Simulation summary

We ran DFT-HSE06 on TiV2Ga4 [I4/mmm] and found that its volume per atom is 14.6 Å³ per atom.
When Sc2HfLi [P4/mmm] is calculated with DFT-HSE06, the volume per atom is 23.3 Å³ per atom.
When AcAlF$_6$ [R$\bar{3}$m] (8 GPa) is calculated with DFT-PBEsol, the static dielectric constant ε$_0$ is 9.6.
When CdAs$_2$ [I4$_1$22] (ε$_{biax}$ = -3% in the (110) plane) is calculated with DFT-PBEsol, the E(ε) − E(0) is 16.27 meV per atom and the average in-plane stress (tensile positive) is -3.560 GPa.
We ran DFT-r2SCAN on LaY2Cd [Pmm2] (remark: without LO-TO splitting) and found that its highest optical phonon frequency at Γ is 138 cm^-1.
We ran DFT-HSE06 on Na2AuCoO4 [Cm] and found that its net spin moment is 0.00 μB per atom.
When VTi$_2$S$_3$Se$_3$ [P3m1] is calculated with rVV10, the formation energy is -1.12 eV atom⁻¹.
When ordered Cd$_{0.25}$Zn$_{0.75}$Te [P$\bar{4}$m2] (ε$_{biax}$ = -1.6% in the (001) plane) is calculated with CAM-B3LYP, the calculated direct band gap is 4.536 eV.
We ran MACE-MPA-0 (machine-learned potential) on Mg2SSe [R-3m] (-3% biaxial strain in the (0001) plane) and found that its E(ε) − E(0) is 17.43 meV per atom and its average in-plane stress (tensile positive) is -5.139 GPa.
We ran DFT-r2SCAN on Mn$_2$SnTe$_4$ [Cmmm] (remark: not the ground state) and found that its softest optical mode frequency at q = 0 (negative if unstable) is 48.24 cm^-1.
We ran DFT-PBEsol on K$_2$NaN$_9$ [C2/m] and found that its formation energy is -0.18 eV atom⁻¹.
We ran HSE12 on Na$_2$MnSnS$_4$ [I$\bar{4}$] and found that its maximum local spin moment is 4.431 μ_B.
We ran DFT-r2SCAN on SnSi$_5$ [P3m1] (ε$_{biax}$ = +3% in the (0001) plane) and found that its ε$_{zz}$ (z normal to the (0001) plane) is -1.126 %.
We ran DFT-PBEsol on ordered Sc$_{0.25}$Al$_{0.75}$N [Amm2] (ε$_{biax}$ = +1% in the (010) plane) and found that its E(ε) − E(0) is 2.351 meV per atom and its average in-plane stress (tensile positive) is 3.413 GPa.
We ran DFT-HSE06 on Ag$_4$Au$_4$Se$_3$S [Cm] and found that its crystal density is 7.744 g/cc, its avg. NN distance r$_{NN}$ is 2.461 angstrom, its a-axis lattice constant is 9.339 angstrom, its lattice parameter b is 12.02 angstrom, its cell parameter along the c axis is 6.505 angstrom and its cell angle beta (conventional cell) is 119.1 deg.
We ran DFT-r2SCAN on NbAs [P4/nmm] and found that its in-plane ρλ product is 14.05 10⁻¹⁶ Ω m² and its c-axis resistivity–mean free path product is 33.86 10⁻¹⁶ Ω m².